{"compound": "O vacancy near the interface of a-HfO2 on ML MoS2", "system": "in a-HfO2, 5.2 Å from interface 1, site bonded to 4 Hf, EF at the monolayer MoS2 VBM, referenced to molecular O2", "method": "r2SCAN+rVV10", "remark": "one site in one model; a nearby site is lower; a lower state of another sort isn't counted; not converged with the cell's size; a lower structure may be missing; not checked against measurements", "formation energy (charge +2) [eV]": 1.39}
{"compound": "atomic B adsorbed on Si-terminated NiSi2(111)", "method": "rev-vdW-DF2", "remark": "this method missed its lab check", "formation energy (against BH3(g) and H2(g)) [eV]": 0.53}
{"compound": "an N vacancy near the interface of Si4O5N2 on Si(001)", "system": "4.1 Å into the amorphous Si4O5N2 from interface 1, at a site bonded to 3 Si, Fermi level at the VBM of Si, against N2 molecules", "method": "HISS", "remark": "one site in one model; not checked against measurements", "formation energy (charge 0) [eV]": 5.19}
{"compound": "SiH3SiH2SiH2(ads) on CoSi2(111) with Si termination", "method": "optB88-vdW//rev-vdW-DF2", "remark": "the same calculation in rev-vdW-DF2 missed its lab check; a pose with a barely broken bond is lower; some starts fell apart, so it may be short-lived", "formation energy (against SiH4(g) and H2(g)) [eV]": -0.97}
{"compound": "fluorine substituting for oxygen in amorphous indium zinc oxide with In:Zn = 1:5", "system": "replacing O that was bonded to Zn at 1.94, 1.94, 2.03 and 2.14 Å, Fermi energy at the conduction band edge, with respect to ½F2 and ½O2", "method": "DD-PBE0", "remark": "a learned potential made the glass; not checked against measurements; one site in one model", "formation energy (charge +1) [eV]": -1.28, "formation energy (charge -1) [eV]": -0.32}
{"compound": "vacant N site near the interface of SiO2 on Si3N4", "system": "depth 0.7 Å from interface 1 into amorphous Si3N4, site bonded to 3 Si, EF at VBM(a-Si3N4), relative to gas-phase N2 molecules", "method": "HISS", "remark": "one site in one model; not checked against measurements", "formation energy (charge 0) [eV]": 5.14, "formation energy (charge -1) [eV]": 8.52}
{"compound": "Sc(CH3)Br2 adsorbate on the Al/Sc-terminated Al3Sc(111) facet", "method": "rev-vdW-DF2", "remark": "this method missed its lab check", "formation energy (against Sc(s), HBr(g), CH4(g) and H2(g)) [eV]": -4.90}
{"compound": "Ti(CH3CH(CH3)O)3(NH) adsorbed on N/Ti-terminated TiN(100)", "method": "RPBE//rev-vdW-DF2", "remark": "the same calculation in rev-vdW-DF2 missed its lab check", "formation energy (against Ti(s), CH4(g), H2O(g), NH3(g) and H2(g)) [eV]": 4.43}